Simulation summary

## NiGe3Se2Te2 (Cm)
DFT (PBEsol) results
mean distance from the Ni site to its 6 nearest neighbours: 2.589 Å